compound & space group & case & theory & remark & result \\
\hline
Hf4AsN4Te & P-3m1 & - & r2SCAN & - & bulk modulus B$_0$ 149 GPa \\
(103)-oriented Sr$_2$TeF$_2$ surface & I4/mmm, #139 & - & r2SCAN & - & specific surface energy 0.49 J m⁻² \\
Ba$_2$Sr$_6$YbS$_9$ & P$\bar{3}$1m, #162 & - & HSE06 & - & theoretical bandgap 1.53 eV \\
LiSr$_7$Cu$_{16}$O$_{24}$ & Pmm2, #25 & - & r²SCAN+U & - & max. atomic moment 0.59 μ_B; saturation magnetic polarisation J$_s$ 0.01 T; magnitude of the spin polarisation of the Fermi-level density of states 19 % \\
Sc$_2$CoGa & Fm$\bar{3}$m, #225 & neutral V$_{\mathrm{Co}}$ center & r2SCAN & - & change in total supercell magnetisation on introducing a vacancy 1.25 μ_B \\
(110)-oriented ScHfCo$_6$B$_4$ surface & Pmmm, #47 & - & r2SCAN & - & specific surface energy 2.48 J m⁻² \\
(101)-oriented V$_2$AsSe surface & P2$_1$/m, #11 & - & PET-MAD, on structures that it relaxed and DFT didn't & on (101), C next to As and V, O to V & CO dissociation barrier starting from the gas-phase molecule, with energies and relaxed structures from a machine-learned interatomic potential 0.09 eV; CO dissociation barrier from the adsorbed state, with energies and relaxed structures from a machine-learned interatomic potential 2.15 eV; CO dissociation TS energy from a machine-learning potential on structures it optimized 0.09 eV; MLIP energy of adjacent coadsorbed CO fragments (MLIP-relaxed structures) -2.74 eV \\
Hf$_3$GeN & Cmcm, #63 & neutral V$_{\mathrm{N}}$ center, under nitrogen-rich conditions & r2SCAN & - & E$_{form}$ 4.36 eV \\
CdSnO$_2$(OH)$_2$ & C2/m, #12 & - & r²SCAN+rVV10 & - & shear modulus G 30 GPa; tensile modulus 82 GPa \\
Cu$_3$GeS$_4$ & I$\bar{4}$2m, #121 & - & r2SCAN & - & bulk modulus B$_0$ 87 GPa \\
(011)-oriented HfTa surface & Cmmm, #65 & - & r2SCAN & - & specific surface energy 1.82 J m⁻² \\
ZrWC$_2$ & P6$_3$/mmc, #194 & - & r2SCAN & - & theoretical bandgap 0.00 eV \\